monoclinic Ba4CaIr3O12 (C2/m) / r2SCAN meta-GGA / largest spin moment within a sphere 0.68 μB
monoclinic SbNSe (P21/c) / r2SCAN+rVV10 / mean Bader basin volume (Sb) 31.6 Å³ / mean Bader basin volume (N) 18.5 Å³ / mean Bader basin volume (Se) 36.7 Å³
orthorhombic Y2CoAuAl4 (Amm2) / r2SCAN meta-GGA / colour CIELAB (L*) 78 / colour CIELAB (a*) 3 / colour CIELAB (b*) 2 / colour CIELAB (C*) 3
C14 MgCo2 (P63/mmc) / r2SCAN meta-GGA / bulk modulus 123 GPa